r2SCAN+rVV10, for the best-conducting or the mean polarisation predicts that NaHfSeS (No. 166) has a ħω at interband Im ε = 1 (best-conducting or mean polarization) of 2.24 eV and an Epl of the lowest plasmon mode (best-conducting or average polarization) of 1.82 eV.
r2SCAN+rVV10 predicts that MgTiNi2Bi2 (No. 122) has an E_form of -0.33 eV/atom.
r2SCAN meta-GGA gives Ac2O2Te (No. 139) a D_calc of 8.24 g cm⁻³, an E_compound − E_competing phases of -242 meV/atom and a cohesive energy of 6.28 eV/atom.
PBEsol, quasi-harmonic to first order predicts that Nb3Ga2 (No. 127) has an αL (directional mean, 300 K, PBEsol) of 7.1 10⁻⁶/K, an average linear thermal expansion coefficient from 300 to 1000 K calculated with PBEsol of 7.6 10⁻⁶/K, an average Grüneisen parameter at 300 K (PBEsol) of 1.63 and a PBEsol temperature derivative of pressure at constant volume at 300 K of 3.84 MPa/K.
DFT (PBEsol) gives TaPt (No. 123) a D_calc of 19.66 g cm⁻³ and an electronic DOS g(EF) of 0.55 per eV per atom.
PBEsol, at 300 K with vibrations gives YbRhIn4 (No. 51) a vibrationally corrected PBEsol equilibrium volume at 300 K of 22.42 Å^3/atom.
r2SCAN+rVV10 predicts that CsZnH3 (No. 71) has a D_calc of 3.17 g cm⁻³, an E_compound − E_competing phases of 21 meV/atom and a cohesive energy of 2.13 eV/atom.
r2SCAN+rVV10 predicts that K3Cu3Sb2 (No. 166) has a D_calc of 4.19 g cm⁻³, an E_compound − E_competing phases of 84 meV/atom and a cohesive energy of 2.86 eV/atom.
r2SCAN meta-GGA gives LiAcTi2O6 (R3) an E_form of -3.30 eV/atom.
r2SCAN+rVV10 gives SmAuBi2 (No. 129) an E_form of -0.64 eV/atom.
r2SCAN+rVV10 predicts that CaLaOs4Si4 (No. 123) has an electric field gradient Vzz at the La site of -21.74 10²¹ V/m², an asymmetry parameter of the electric field gradient at the lanthanum site of 0.00, a highest ¹³⁹La NQR frequency of 23.20 MHz and a magnitude of eQV_zz/h for ¹³⁹La of 108.29 MHz.
DFT (PBEsol) predicts that BaThAu2Sb2 (No. 187) has an atomic volume of 27.9 Å^3/atom.